Formula  Space group  Case  Theory  Remark  Result
Ni1 O6 Te1 Ti1  P4_2nm  temperature: 300, grain: 50  Boltzmann equation in the hybrid HSE06  without scattering by spins  mean lattice thermal conductivity at 300 K by the Boltzmann equation in HSE06 14.71 W/(m K); lattice thermal conductivity in its worst direction at 300 K by the Boltzmann equation in HSE06 14.32 W/(m K); ratio of the best direction's lattice thermal conductivity to the worst's at 300 K by the Boltzmann equation in HSE06 1.04; mean lattice thermal conductivity in HSE06 at 300 K in grains of 50 nm 6.5 W/(m K)
Cl3 Mn1 Na1  R-3  temperature: 300  Boltzmann equation in the hybrid HSE06  without scattering by spins  mean lattice thermal conductivity at 300 K by the Boltzmann equation in HSE06 1.13 W/(m K); lattice thermal conductivity in its worst direction at 300 K by the Boltzmann equation in HSE06 0.91 W/(m K); ratio of the best direction's lattice thermal conductivity to the worst's at 300 K by the Boltzmann equation in HSE06 1.36
pyrochlore La2Sn2O7  -  temperature: 300  Boltzmann equation in the hybrid HSE06  -  mean lattice thermal conductivity at 300 K by the Boltzmann equation in HSE06 6.47 W/(m K); lattice thermal conductivity in its worst direction at 300 K by the Boltzmann equation in HSE06 6.47 W/(m K); ratio of the best direction's lattice thermal conductivity to the worst's at 300 K by the Boltzmann equation in HSE06 1.00; mean width of the phonons, as a share of their frequency, at 300 K by the Boltzmann equation in HSE06 2.34 %; share of the lattice thermal conductivity that is tunnelling between modes at 300 K by the Boltzmann equation in HSE06 6.97 %
MgHfN2  I41/amd  temperature: 300  Boltzmann equation in the hybrid HSE06  -  mean lattice thermal conductivity at 300 K by the Boltzmann equation in HSE06 15.33 W/(m K); lattice thermal conductivity in its worst direction at 300 K by the Boltzmann equation in HSE06 13.86 W/(m K); ratio of the best direction's lattice thermal conductivity to the worst's at 300 K by the Boltzmann equation in HSE06 1.16; mean width of the phonons, as a share of their frequency, at 300 K by the Boltzmann equation in HSE06 1.59 %; share of the lattice thermal conductivity that is tunnelling between modes at 300 K by the Boltzmann equation in HSE06 1.96 %